Calculated properties

When Hf8C3N3 (C2/m, monoclinic) ((001) biaxial strain, ε = -1%) is calculated with DFT-PBEsol, the DOS near E_F (about ±0.4 eV) is 0.432 states/eV per atom, the E(ε) − E(0) is 3.671 meV atom⁻¹ and the average in-plane stress (σ_xx + σ_yy)/2 (tensile > 0) is -4.376 GPa.